Computed values

| crystal | space group | case | theory | volume [Å3/atom] |
|---|---|---|---|---|
| C2HCl5 | Pnma | pressure: 1.5 GPa | MACE-MPA-0+D3(BJ) (machine-learned potential) | 19 |
| Hf4BN3 | Pm-3m | - | r2SCAN meta-GGA | 12 |
| Co6Ag2FeNi | Amm2 | - | r2SCAN meta-GGA | 13 |
| LaCuPb | P63mc | - | DFT (PBEsol) | 24 |